Simulation summary

- Si on C's site near the interface of SiO2 on 4H-SiC(11-20), 6.8 Å into the 4H-SiC from interface 1, at a site bonded to 4 Si: r2SCAN (remark: one site in one model; shallow levels aren't counted) favoured charge state with the Fermi energy at the 4H-SiC VBM 1 e, stable charge state for EF at the 4H-SiC conduction band minimum 0.00 e